Calculated properties

DFT (r2SCAN) predicts that CoZnSn (Pnma) has a size of the spin moment per cobalt atom with spin-orbit interaction included of 0.74 μB.
r2SCAN+rVV10 gives K3Ce3PuS8 (R-3m) a size of the spin moment per cerium atom with spin-orbit interaction included of 0.82 μB, a size of the spin moment per plutonium atom with spin-orbit interaction included of 4.23 μB and a net spin magnetisation including spin-orbit coupling of 6.82 μB per formula unit.
r2SCAN+rVV10 predicts that Cs2PuO2Br4 (P21/c) has a size of the spin moment per plutonium atom with spin-orbit interaction included of 1.50 μB and a net spin magnetisation including spin-orbit coupling of 1.87 μB per formula unit.
DFT (r2SCAN) gives TlAg2RuF8 (P2/m) a size of the spin moment per ruthenium atom with spin-orbit interaction included of 1.42 μB.
DFT (r2SCAN) predicts that Rh2HfGa (Fm-3m) has a size of the spin moment per rhodium atom with spin-orbit interaction included of 0.04 μB and a net spin magnetisation including spin-orbit coupling of 0.09 μB per formula unit.
r2SCAN+rVV10 predicts that Rb2ReBr4F2 (C2/m) has a size of the spin moment per rhenium atom with spin-orbit interaction included of 1.34 μB.
DFT (r2SCAN) predicts that Hf4CoC2 (Cmcm) has a size of the spin moment per cobalt atom with spin-orbit interaction included of 0.67 μB.
DFT (r2SCAN) predicts that FePd6Au3 (P2_1/m) has a size of the spin moment per iron atom with spin-orbit interaction included of 3.57 μB and a net spin magnetisation including spin-orbit coupling of 4.78 μB per formula unit.